{"formula": "hexagonal La2RhAs2", "sg": "#194", "case": "Co_Rh, 1/6 substitution", "xc": "r2SCAN meta-GGA", "mean density of states in a window of roughly ±0.4 eV centred on EF [states/eV per atom]": 0.452, "spin polarisation of the electronic states near the Fermi level [%]": -14.42, "M_tot per cell [Bohr magnetons]": 2.501, "largest local magnetic moment (spin contribution) [Bohr magnetons]": 1.823}